First-principles data

| formula | case | theory | remark | result |
|---|---|---|---|---|
| Si(110)-H surface | reaction PH3(g) + H* → PH2* + H2(g) (exchange with a surface group; the two bonds swap partners) at a surface Si atom, in-plane supercell area 1.25 nm² | transition-state theory on ωB97M-V//r2SCAN+rVV10 | not checked against measurements | log10 of the rate of crossing the barrier in s⁻¹ (from the gas at 1 Torr, per free site, 400 °C) -15.1; log10 of the rate of crossing the barrier in s⁻¹ (from the gas at 1 Torr, per free site, 600 °C) -10.9; log10 of the rate of crossing the barrier in s⁻¹ (from the gas at 1 Torr, per free site, 800 °C) -8.2; log10 of the rate of crossing the barrier in s⁻¹ (from the gas at 1 Torr, per free site, 1000 °C) -6.3 |
| (101) surface of α-cristobalite SiO₂ with a single-silanol density of 4.9 nm⁻² | etch step (*O)3HfF + H2O(g) → (*O)2HfF(OH)···*OH (H2O adding across the Hf-O back bond; Hf in place of the reacting Si atom), A_cell = 1.63 nm² | transition-state theory on HSE06-D3(BJ)//r2SCAN+rVV10 with a ωB97M-V cluster correction | r2SCAN+rVV10 missed its lab check on barriers | log10 of the rate of crossing the barrier in s⁻¹ (from the gas at 1 Torr, per free site, 250 °C) 4.1; log10 of the rate of crossing the barrier in s⁻¹ (from the gas at 1 Torr, per free site, 600 °C) 3.4; log10 of the rate constant of crossing the barrier in s⁻¹ (from the adsorbed state, 25 °C) -0.9; log10 of the rate constant of crossing the barrier in s⁻¹ (from the adsorbed state, 250 °C) 5.1; log10 of the rate constant of crossing the barrier in s⁻¹ (from the adsorbed state, 600 °C) 8.4 |